scission of surface-bound CCCHC(O)CO into surface-bound CCCHCO and CO on Rh(100); RPBE//rev-vdW-DF2; reaction barrier measured from the adsorbed reactant: 0.22 eV
reaction Ti(N(CH3)2)2Cl2* → Ti(N(CH3)2)2Cl* + Cl* on Al-terminated γ-TiAl(110) precovered with 3.7 CH3CH(CH2)CH3 per nm², 1.37 nm² cell; optB88-vdW//rev-vdW-DF2 (remark: the same calculation in rev-vdW-DF2 missed its lab check on clean surfaces' barriers; the surface itself rearranges; the layer rearranges into a higher form than its reference, and a lower one may exist; may include a further rebuilding of the surface; getting through the layer probably has a higher barrier); reaction barrier measured from the adsorbed reactant: 1.75 eV; Ea,app (from the gas-phase reactant): 0.97 eV